{"compound": "amorphous InGaZnO4", "system": "O atom (bonded to 1 In, 1 Ga and 2 Zn; 3.78 Å from the defect) at an O vacancy (charge +2; the missing O was bonded to 1 In, 1 Ga and 2 Zn; nearest metals Ga at 2.0 Å, Zn at 2.1 Å, Zn at 2.2 Å, In at 2.4 Å and Ga at 3.5 Å)", "method": "r²SCAN", "remark": "not checked against measurements; a learned potential made the glass; without the cell's charged background, about 0.2 eV higher per unit of positive charge; with the core hole its sign may differ", "initial-state O 1s core-level binding energy shift relative to the O average in the defect-free film [eV]": 0.13, "initial-state contribution to the O 1s binding energy shift, referenced to the same atom with no defect present [eV]": 0.18}
{"compound": "In2O3 with an amorphous structure", "system": "O atom (bonded to 4 In; 2.71 Å from the defect) at an O vacancy (charge +2; the missing O was bonded to 4 In; nearest metals In at 1.9 Å, In at 2.3 Å, In at 2.6 Å, In at 2.8 Å and In at 3.0 Å)", "method": "r²SCAN", "remark": "not checked against measurements; a learned potential made the glass; without the cell's charged background, about 0.2 eV higher per unit of positive charge; with the core hole its sign may differ", "initial-state O 1s core-level binding energy shift relative to the O average in the defect-free film [eV]": 0.39, "initial-state contribution to the O 1s binding energy shift, referenced to the same atom with no defect present [eV]": 0.09}